bare a-HfO₂, tricarbonyl(2,3-dimethylbutadiene)ruthenium adsorbed, 1.19 nm² periodic slab model / optB88-vdW//r²SCAN+rVV10 (remark: not checked against measurements; one patch of a glass that a learned potential made) / adsorption energy of the intact molecule, negative when bound: -1.30 eV
amorphous MoO3 with 4.1 OH per nm² (a model of molybdenum's native oxide), tetrakis(dimethylamido)hafnium adsorbed on a full inhibitor layer of pyridine (bound by pyridine → C5H4N* + H*; 2.0 per nm²), less one molecule per cell,, 1.46 nm² cell / HSE06-D3(BJ)//r²SCAN+rVV10 (remark: not checked against measurements; one patch of a glass that a learned potential made) / adsorption energy of the intact molecule, negative when bound: -0.91 eV
TiN(100) (clean surface), H2 adsorbed on a full inhibitor layer of acetic acid (bound by AcOH → C2H3O2* + ½ H2; 5.6 per nm²), 1.78 nm² periodic slab model / optB88-vdW//r²SCAN+rVV10 (remark: r2SCAN+rVV10 missed its lab check on layers' densities and losses) / adsorption energy of the intact molecule, negative when bound: -0.13 eV
amorphous SiO₂ with 4.1×10¹⁴ OH/cm², Mo(CO)6 adsorbed on a full inhibitor layer of octylphosphonic acid (bound by OctPO3H2 + OH* → PC8H18O3* + H2O; 4.1 per nm²), less one molecule per cell,, 1.45 nm² periodic slab model / r²SCAN+rVV10 (remark: not checked against measurements; one patch of a glass that a learned potential made; the reference layer relaxed to a lower form; the slab has a lower form) / adsorption energy of the intact molecule, negative when bound: -0.48 eV
bare Mo(110), bis(acetylacetonato)dicarbonylruthenium adsorbed, 1.54 nm² cell / rev-vdW-DF2//r²SCAN+rVV10 (remark: this method missed its lab check on desorption; the adsorbed molecule has a nearly broken bond) / adsorption energy of the intact molecule, negative when bound: -4.89 eV
bare Cu(111), H2O adsorbed on a full inhibitor layer of 1,2,4-triazole (bound by triazole → C2H2N3* + ½ H2; 5.4 per nm²), 1.48 nm² cell / RPBE//r²SCAN+rVV10 (remark: r2SCAN+rVV10 missed its lab check on layers' densities and losses; includes a rearrangement of the surface) / adsorption energy of the intact molecule, negative when bound: 0.68 eV
bare a-Al₂O₃, bis(ethylcyclopentadienyl)ruthenium adsorbed on a full inhibitor layer of aniline (bound by aniline → C6H6N* + H*; 2.7 per nm²), less one molecule per cell,, 1.11 nm² periodic slab model / HSE06-D3(BJ)//r²SCAN+rVV10 (remark: not checked against measurements; crowded by its periodic images; one patch of a glass that a learned potential made) / adsorption energy of the intact molecule, negative when bound: -1.45 eV
pristine Ru(0001), bis(ethylcyclopentadienyl)ruthenium adsorbed on a full inhibitor layer of octylphosphonic acid (bound by OctPO3H2 → PC8H18O3* + ½ H2; 5.7 per nm²), less one molecule per cell,, 1.57 nm² periodic slab model / r²SCAN+rVV10 (remark: not checked against measurements; the reference layer relaxed to a lower form) / adsorption energy of the intact molecule, negative when bound: -0.62 eV
amorphous TiO2 with 4.1 OH per nm², TiCl4 adsorbed on a full inhibitor layer of acetylacetone (enol) (bound by Hacac + OH* → C5H7O2* + H2O; 2.0 per nm²), 1.46 nm² cell / optB88-vdW//r²SCAN+rVV10 (remark: not checked against measurements; one patch of a glass that a learned potential made) / adsorption energy of the intact molecule, negative when bound: -1.20 eV
amorphous Ta2O5 with 4.7 OH per nm², carrying the product of O-H* + Mo(NMe2)4 → O-Mo(NMe2)3* + HNMe2 (with further changes of bonds), H2 adsorbed, 1.27 nm² periodic slab model / r²SCAN+rVV10 (remark: not checked against measurements; one patch of a glass that a learned potential made; the precursor's own reaction is doubtful; the slab has a lower form) / adsorption energy of the intact molecule, negative when bound: -0.15 eV
(NH₂ + H)/Si(100)-(2×1) (1 NH₂ and 1 H per dimer, all NH₂ on the same side of the row), HfCl4 adsorbed on a full inhibitor layer of butanethiol (bound by BuSH + NH2* → C4H9S* + NH3; 3.4 per nm²), less one molecule per cell,, 1.18 nm² periodic slab model / optB88-vdW//r²SCAN+rVV10 (remark: not checked against measurements) / adsorption energy of the intact molecule, negative when bound: -1.56 eV
θ-TaN(0001) slab with a complete layer of NH sitting where the next N atoms would be, (dimethylamino)trimethylsilane adsorbed, 0.89 nm² periodic slab model / r²SCAN+rVV10 (remark: not checked against measurements; a structure isn't fully relaxed) / adsorption energy of the intact molecule, negative when bound: -0.67 eV